1. SnAg₃F₇ (R3m, no. 160): HSE06 threshold energy for strong absorption (10 per micrometer) 4.403 eV, power reflection coefficient at 589 nm 6.373 %, n at 589 nm 1.675, extinction coefficient κ (λ = 589 nm) 0.000, n at 193 nm 1.631, extinction coefficient κ (λ = 193 nm) 0.427
2. Al₅Au₃ (Pmmm, no. 47): HSE06 average DOS within approximately ±0.2 eV of the Fermi level 0.299 states/eV per atom